{"compound": "near-interface O vacancy in SiO2/Si(001)", "system": "0.0 Å into the Si from interface 1, total charge 0, reaction: Si-Si + HF → Si-F + H-Si", "method": "DFT (r2SCAN)", "remark": "one path at one site in one model; an end point may not be fully relaxed; the path dips below its start; the path dips below its end; the reactants have a lower arrangement; not checked against measurements", "reaction energy (final less initial state) [eV]": -0.20}
{"compound": "gas-phase reaction SbMe2F → SbMe2 + F", "method": "a collision-limit estimate on PBE0-D3(BJ)", "remark": "not checked against measurements", "log10 of an upper bound on the high-pressure rate constant in s⁻¹ (200 °C)": -32.3, "log10 of an upper bound on the high-pressure rate constant in s⁻¹ (300 °C)": -23.8, "log10 of an upper bound on the high-pressure rate constant in s⁻¹ (400 °C)": -17.8}
{"compound": "β-SiC", "system": "B incorporated on the C sublattice paired with a C monovacancy, in its lowest form at each charge", "method": "hybrid DFT (HSE06)", "remark": "not checked against measurements", "transition level above valence band (+1/0) [eV]": 2.01, "pressure coefficient of the transition level's height above the valence band (+1/0) [meV/GPa]": -5, "pressure coefficient of the transition level's depth below the conduction band (+1/0) [meV/GPa]": 3}
{"compound": "in-layer sulfur interstitial in freestanding single-layer 2H-WS2 biaxially stretched by 2%", "method": "r²SCAN+rVV10", "remark": "the same atoms are lower as another defect; not checked against measurements", "formation energy when neutral (from α-S) [eV]": 5.73, "formation energy when neutral (W-rich) [eV]": 6.98, "formation energy when neutral (S-rich) [eV]": 5.73}
{"compound": "single Li adatom on suspended graphene containing a divacancy with its 4 edge atoms alternately replaced by N and O", "method": "RPBE on r²SCAN+rVV10 geometries", "remark": "the same calculation in r2SCAN+rVV10 missed its lab check", "binding energy (at its deepest site, against the free atom, positive if bound) [eV]": 3.55, "energy relative to an adatom on the pristine sheet (at its deepest site) [eV]": -2.52}
{"compound": "AlH3Cl/IrAl(110) with mixed Al/Ir termination", "method": "RPBE//rev-vdW-DF2", "remark": "the same calculation in rev-vdW-DF2 missed its lab check; a bond is so stretched that an adsorbate may be little more than its pieces", "formation energy (against Al(s), HCl(g) and H2(g)) [eV]": -3.07}
{"compound": "amorphous Ga-Zn oxide (Ga:Zn = 2:1)", "system": "Zn atom (bonded to 4 O; 3.06 Å from the defect) (the lower in coupling of 2 such) at an O vacancy holding one H (charge -1; as H on metal; the missing O was bonded to 2 Ga and 1 Zn; nearest metals Ga at 1.4 Å, Zn at 1.5 Å, Ga at 2.1 Å, Zn at 3.1 Å and Ga at 3.3 Å)", "method": "DFT (r2SCAN)", "remark": "such values missed their lab check; a learned potential made the glass; metals trap two of the electrons, and in HSE06 such forms are almost never as stable as charge +1", "quadrupole coupling C_Q of ⁶⁷Zn [MHz]": -17.0, "field-gradient asymmetry η": 0.77}
{"compound": "clean (0001) surface of ruthenium", "system": "reaction Ru(tmm)(CO)3 → Ru(tmm)(CO)2* + CO* (Ru(tmm)(CO)3 = tricarbonyl(trimethylenemethane)ruthenium) at a full inhibitor layer of N,N-dimethylaniline (bound by PhNMe2 → C8H10N* + ½ H2; 1.9 per nm²), 1.57 nm² cell", "method": "rev-vdW-DF2//r²SCAN+rVV10", "remark": "not checked against measurements; the inhibitors move aside, over an unknown barrier; the top may be a constrained point on the way into the layer", "transition-state energy (relative to the separated reactants) [eV]": 0.96, "shift of the transition-state energy by the inhibitor (inhibited less uninhibited surface, each at its best site) [eV]": 4.30}